{"formula": "α-Al₂O₃", "case": "Oᵢ-C_Al associate", "xc": "DFT-HSE06", "remark": "some electrons of C_Al–O_i(-5) may be the host's own; C_Al–O_i(-5) may not be converged; the host may rearrange around C_Al(-3)", "binding energy of the complex (> 0 is attractive) for C_Al′′′ + Oᵢ′′ ⇌ (C_Al–Oᵢ)′′′′′ [eV]": -0.11}
{"formula": "2H-MoS₂", "case": "Vac_S-Se_S associate", "xc": "DFT-HSE06", "remark": "Se_S–v_S(-1) has its parts in two layers", "binding energy of the complex (> 0 is attractive) for E_F at the CBM [eV]": 0.00}
{"formula": "monoclinic HfO₂", "sg": "P2₁/c", "case": "Vac_Hf-F_O associate", "xc": "DFT-HSE06", "remark": "the host may rearrange around F_O–v_Hf(+1); the host may rearrange around v_Hf(0)", "binding energy of the complex (> 0 is attractive) for F_O• + Vac_Hf× ⇌ (F_O–Vac_Hf)• [eV]": 0.20}
{"formula": "hexagonal La2O3", "sg": "P-3m1", "case": "F on O's site next to Sr on La's site", "xc": "PBE0", "binding energy of the complex (> 0 is attractive) for F_O• + Sr_La× ⇌ (F_O–Sr_La)• [eV]": 0.10, "binding energy of the complex (> 0 is attractive) for F_O• + Sr_La′ ⇌ (F_O–Sr_La)× [eV]": 0.22}
{"formula": "4H-CSi", "sg": "P6₃mc", "case": "Fᵢ-B_C associate", "xc": "DFT-r2SCAN", "binding energy of the complex (> 0 is attractive) for B_C• + Fᵢ• ⇌ (B_C–Fᵢ)•• [eV]": 1.85, "binding energy of the complex (> 0 is attractive) for B_C× + Fᵢ• ⇌ (B_C–Fᵢ)• [eV]": 1.86, "binding energy of the complex (> 0 is attractive) for B_C′ + Fᵢ• ⇌ (B_C–Fᵢ)× [eV]": 1.98, "binding energy of the complex (> 0 is attractive) for B_C′ + Fᵢ′ ⇌ (B_C–Fᵢ)′′ [eV]": -0.50}
{"formula": "beta-Ga₂O₃", "sg": "C2/m", "case": "S_O-Al_Ga associate", "xc": "DFT-HSE06", "remark": "Al_Ga–S_O(+6) can rearrange into a lower defect; Al_Ga–S_O(+6) may not be converged; the host may rearrange around Al_Ga–S_O(+6); S_O(+4) may not be converged; the host may rearrange around S_O(+4)", "binding energy of the complex (> 0 is attractive) for Al_Ga× + S_O•••• + 2 h⁺ ⇌ (Al_Ga–S_O)•••••• [eV]": 0.54}
{"formula": "low quartz (O₂Si)", "case": "Liᵢ-S_O associate", "xc": "DFT-r2SCAN", "remark": "S_O–Li_i(+1) is lower with its parts further apart", "binding energy of the complex (> 0 is attractive) for S_O× + Liᵢ• ⇌ (S_O–Liᵢ)• [eV]": -0.51}
{"formula": "cubic AsGa", "case": "Te_As-Be_Ga associate", "xc": "DFT-HSE06", "binding energy of the complex (> 0 is attractive) for E_F at the VBM [eV]": 0.48, "binding energy of the complex (> 0 is attractive) for E_F at midgap [eV]": 0.48, "binding energy of the complex (> 0 is attractive) for E_F at the CBM [eV]": 0.48, "binding energy of the complex (> 0 is attractive) for neutral pair from neutral constituents [eV]": 1.83}